Compound & System & Functional & Remark & Result \\
\hline
clean Ru(0001) & reaction CH3O3S* + H2 → MeSO3H + H* at a full inhibitor layer of methanesulfonic acid (bound by MeSO3H → CH3SO3* + ½ H2; 5.7 per nm²), 1.57 nm² cell & rev-vdW-DF2//r²SCAN+rVV10 & r2SCAN+rVV10 missed its lab check on layers' densities and losses; the reference surface relaxed to a lower form & final-state energy with products adsorbed, relative to reactants at infinite separation 0.72 eV; energy of the separated products relative to the separated reactants 1.68 eV; desorption energy of the gaseous by-product 0.96 eV \\
the reaction Mo(EtCp)* → Mo(cyclo[C(CHCH3)CHCHCHCH])* + H* on Mo(110) & - & RPBE//rev-vdW-DF2 & this method puts whole depositions too far uphill & reaction energy relative to isolated adsorbed species, without coadsorbate interactions -0.39 eV \\